[HSE06 hybrid DFT] Ti6InBi in P-6m2 (remark: doubtful: the cell and its end members may not have kept one structure): energy of mixing from Ti3In and Ti3Bi in the P63/mmc structure = -6.460 meV/atom